RaCa2As2 (P-3m1, trigonal); r²SCAN+SOC (remark: doubtful: it includes the strain energy of another functional's geometry); formation enthalpy: -1.37 eV atom⁻¹
Ca2Y4AlGaO2 (I4/mmm, tetragonal); mBEEF; formation enthalpy: -1.46 eV atom⁻¹
TiV5Pt2 (P-4m2, tetragonal); r²SCAN; formation enthalpy: -0.53 eV atom⁻¹
Hf3Se (Cmcm, orthorhombic); r²SCAN+SOC (remark: doubtful: it includes the strain energy of another functional's geometry); formation enthalpy: -0.63 eV atom⁻¹
CdHg4Te5 (I-4m2, tetragonal); GGA-PBEsol; formation enthalpy: -0.17 eV atom⁻¹
RbCdSbCl6 (P312, trigonal); PET-OMat-S (machine-learned potential); formation enthalpy: -1.40 eV atom⁻¹
MgBeSnPbP4 (I-4, tetragonal); mBEEF; formation enthalpy: -0.21 eV atom⁻¹
TaV5Si2 (P-4m2, tetragonal); GGA-PBEsol; formation enthalpy: -0.45 eV atom⁻¹
Au6Cu7 (R-3m, rhombohedral); MACE-MPA-0 (machine-learned potential); formation enthalpy: 0.00 eV atom⁻¹
Zr2NbCN2 (P-3m1, trigonal); SOGGA (remark: doubtful: it includes the strain energy of another functional's geometry); formation enthalpy: -1.38 eV atom⁻¹
V2Nb2C3Si (P3m1, trigonal); PET-OMat-S (machine-learned potential); formation enthalpy: -0.51 eV atom⁻¹
Hf3ZrMo4Si4 (Pm, monoclinic); GGA-PBEsol; formation enthalpy: -0.75 eV atom⁻¹